DFT results

Within r2SCAN+rVV10, a neutral vacant cadmium site in CdIn3As3Te [R3m] is found to have a change of the net moment by a vacancy of 0.00 μB. Within DFT (r2SCAN), a neutral O vacancy in Er2Sn2O7 [Fd-3m] (remark: 4f moments left out) is found to have a change of the net moment by a vacancy of 0.00 μB. Within hybrid DFT (HSE06), a neutral vacant oxygen site in Li3Mg2NbO6 [C2/m] is found to have a change of the net moment by a vacancy of 0.00 μB. A neutral In vacancy in LiInS2 [Pna21] was studied in r2SCAN+rVV10, where its change of the net moment by a vacancy equals 1 μB. A neutral Ga vacancy in Ga2Zr7N7 [P4/nmm] was studied in DFT (r2SCAN), where its change of the net moment by a vacancy equals 0.00 μB. A neutral Cu vacancy in NaCaCuSi [Pmn21] was studied in DFT (r2SCAN), where its change of the net moment by a vacancy equals 0.00 μB. A neutral vacant oxygen site in CaPbCu6Al8O24 [Pm-3] was studied in DFT (r2SCAN), where its change of the net moment by a vacancy equals 0.00 μB. A neutral vacant oxygen site in SrLa3Cr2Ru2O12 [Pmc21] was studied in DFT (r2SCAN), where its change of the net moment by a vacancy equals 0.00 μB. Within r2SCAN+U, a neutral vacant molybdenum site in LiMoO2 [Fd-3m] is found to have a change of the net moment by a vacancy of 0.00 μB. Within DFT (r2SCAN), a neutral N vacancy in Ti7Nb2N9 [Fm-3m] is found to have a change of the net moment by a vacancy of 0.00 μB. A neutral vacant oxygen site in NaCrGe2O6 [C2/c] was studied in r2SCAN+U, where its change of the net moment by a vacancy equals 0.00 μB. A neutral Al vacancy in AlAmN2 [Fdd2] was studied in DFT (r2SCAN), where its change of the net moment by a vacancy equals -3 μB.